{"formula": "(11-20) Ru2CoNi surface", "sg": "P-6m2, #187", "case": "t_film = 7.8 Å", "xc": "PBEsol", "electronic DOS in a window of about ±0.2 eV centered on the Fermi energy [states/eV per atom]": 1.469, "spin polarization ratio near the Fermi energy [%]": -2.30, "largest on-site spin moment [μ_B]": 1.639}
{"formula": "CuNb2Se6", "sg": "C2/m", "case": "sheet, 2 layers", "xc": "SCAN+rVV10", "electronic DOS in a window of about ±0.2 eV centered on the Fermi energy [states/eV per atom]": 0.377}
{"formula": "ordered Ba0.5Sr0.5", "sg": "Fd-3m, #227", "xc": "HSE06", "electronic DOS in a window of about ±0.2 eV centered on the Fermi energy [states/eV per atom]": 1.385, "average Fermi velocity [10⁵ m/s]": 2.741}
{"formula": "RuCo2Ag", "sg": "P3m1", "case": "(11-20) surface, 6.6 Å film", "xc": "HSE06", "electronic DOS in a window of about ±0.2 eV centered on the Fermi energy [states/eV per atom]": 0.346, "spin polarization ratio near the Fermi energy [%]": -8.63, "largest on-site spin moment [μ_B]": 2.249}